## Ba(OH)I (#186)
HSE06+D3 results
net moment: 0.0 μB/atom

## TbPd2Si2 (#139)
r2SCAN meta-GGA results
remark: 4f moments left out
net moment: 0.0 μB/atom

## Li2HfO3 (#65)
r2SCAN meta-GGA results
net moment: 0.0 μB/atom

## orthorhombic CaHfO3
r2SCAN meta-GGA results
net moment: 0.0 μB/atom

## SmNbB4 (#65)
r2SCAN meta-GGA results
remark: 4f moments left out
net moment: 0.0 μB/atom

## B-type Sc2O3 (C2/m)
r2SCAN meta-GGA results
net moment: 0.0 μB/atom

## BaTe3 (#113)
HSE06 hybrid DFT results
net moment: 0.0 μB/atom

## MnP-type ZrTe
r2SCAN meta-GGA results
net moment: 0.0 μB/atom